Calculated properties

When the W(i) defect in bixbyite lanthana is calculated with r2SCAN with HSE06 band edges (remark: a lower state may be missing; spin-orbit coupling matters here, and is left out; less sure for a partly filled d or f shell; r2SCAN misplaces the host's 4f levels; an unsure finite-size correction; the host's gap may be too narrow), the transition level above valence band (+6/+5) is 1.93 eV and the transition level below conduction band (+6/+5) is 3.00 eV.

When Cd on Ga's site next to Mg on Ga's site in wurtzite GaN [P63mc] (in its lowest form at each charge) is calculated with DD-r2SCAN (remark: not checked against measurements), the transition level above valence band (0/-1) is 0.64 eV, the pressure coefficient of the transition level's height above the valence band (0/-1) is -1 meV/GPa and the pressure coefficient of the transition level's depth below the conduction band (0/-1) is 38 meV/GPa.

When Be on B's site next to Be on B's site in BN [F-43m] (in its lowest form at each charge) is calculated with HSEsol (remark: the pair may not be bound; not checked against measurements), the transition level above valence band (-1/-2) is 1.33 eV, the pressure coefficient of the transition level's height above the valence band (-1/-2) is 2 meV/GPa and the pressure coefficient of the transition level's depth below the conduction band (-1/-2) is 1 meV/GPa.

When the Ba(Al) defect in Al4Sb3As [P-43m, cubic] (alloy with ordered site occupancies) is calculated with HSE06 hybrid DFT (remark: not converged with the cell's size; spin-orbit coupling matters here, and is left out; a charge may not be stable; not checked against measurements), the transition level above valence band (+1/0) is 0.07 eV and the transition level below conduction band (+1/0) is 1.36 eV.

When the Ti(Mg) defect in normal spinel magnesium aluminum oxide is calculated with DD-RSH-CAM (remark: less sure for a partly filled d or f shell; the host's gap may be too wide; this method missed its lab check), the transition level above valence band (+2/+1) is 4.54 eV, the transition level below conduction band (+2/+1) is 4.70 eV, the transition level above valence band (+1/0) is 6.47 eV and the transition level below conduction band (+1/0) is 2.76 eV.

When a nearest-neighbor C(Si)–Sn(Si) pair in quartz (silicon dioxide) [P3221, trigonal] (most stable configuration of each charge state) is calculated with DD-r2SCAN (remark: its two charges lie on unlike sites or axes; not checked against measurements), the transition level above valence band (+1/0) is 2.66 eV, the pressure coefficient of the transition level's height above the valence band (+1/0) is -86 meV/GPa and the pressure coefficient of the transition level's depth below the conduction band (+1/0) is 215 meV/GPa.

We ran DD-r2SCAN on the C(O) defect in wurtzite zinc(II) oxide [P63mc, hexagonal] (total magnetization (μB): 0 for q = +4, 1 for q = +3) (remark: the same atoms are lower as another defect; one charge is never the lowest (negative U); an unsure charge correction) and found that its transition level above valence band (+4/+3) is 1.81 eV and its transition level below conduction band (+4/+3) is 1.54 eV.

We ran r2SCAN+rVV10 with HSE06 band edges + a hydrogenic model with r2SCAN's band mass on the Si(Bi) defect in paraguanajuatite (bismuth(III) selenide) (remark: spin-orbit coupling matters here, and is left out; this method missed its lab check) and found that its transition level above valence band (+1/0) is 0.81 eV and its transition level below conduction band (+1/0) is 0.00 eV.

When Ag on Hf's site in HfZrO4 [P21] (an ordered alloy) is calculated with HSE06 hybrid DFT (remark: less sure for a partly filled d or f shell; the host's gap may be too narrow), the transition level above valence band (-2/-3) is 2.85 eV and the transition level below conduction band (-2/-3) is 2.88 eV.

We ran DD-r2SCAN on Rh on Ti's site in tetragonal SrTiO3 [I4/mcm] (net spin 2 μB at charge +1 and 1 μB at charge 0) (remark: depends on the cell's size; may include a distortion of the host itself) and found that its transition level above valence band (+1/0) is 1.16 eV and its transition level below conduction band (+1/0) is 2.59 eV.

When the Nb(Ga) defect in ZB gallium(III) arsenide (most stable configuration of each charge state) is calculated with HSE06 hybrid DFT, the transition level above valence band (+1/0) is 0.27 eV, the pressure coefficient of the transition level's height above the valence band (+1/0) is -5 meV/GPa and the pressure coefficient of the transition level's depth below the conduction band (+1/0) is 122 meV/GPa.

We ran r2SCAN meta-GGA on a nearest-neighbor Se(P)–V(In) pair in zinc-blende indium(III) phosphide (most stable configuration of each charge state) and found that its transition level above valence band (-1/-2) is 0.48 eV, its pressure coefficient of the transition level's height above the valence band (-1/-2) is -23 meV/GPa and its pressure coefficient of the transition level's depth below the conduction band (-1/-2) is 108 meV/GPa.

When K on Bi's site in rhombohedral Bi2Te3 [R-3m] is calculated with DD-RSH-CAM + a hydrogenic model with r2SCAN's band mass (remark: spin-orbit coupling matters here, and is left out; this method missed its lab check), the transition level above valence band (0/-1) is 0.00 eV, the transition level below conduction band (0/-1) is 0.70 eV, the transition level above valence band (-1/-2) is 0.00 eV and the transition level below conduction band (-1/-2) is 0.70 eV.

When a nearest-neighbor Al(Si)–C(Si) pair in 4H-silicon carbide (most stable configuration of each charge state) is calculated with r2SCAN meta-GGA (remark: not checked against measurements), the transition level above valence band (0/-1) is 0.25 eV, the pressure coefficient of the transition level's height above the valence band (0/-1) is 1 meV/GPa and the pressure coefficient of the transition level's depth below the conduction band (0/-1) is 1 meV/GPa.

When Li on Ga's site next to Si on Ga's site in beta-Ga2O3 [C2/m] (in its lowest form at each charge) is calculated with HSE06 hybrid DFT (remark: not checked against measurements), the transition level above valence band (+1/0) is 1.12 eV, the pressure coefficient of the transition level's height above the valence band (+1/0) is -3 meV/GPa and the pressure coefficient of the transition level's depth below the conduction band (+1/0) is 49 meV/GPa.

When the Ce(Al) defect in Al7BN8 [Cm, monoclinic] (ordered alloy, Wyckoff position 4b, coordinated by 4 N at an average distance of 1.90 Å) is calculated with DD-RSH-CAM (remark: less sure for a partly filled d or f shell; a charge may not be stable; not checked against measurements), the transition level above valence band (0/-1) is 4.98 eV and the transition level below conduction band (0/-1) is 0.92 eV.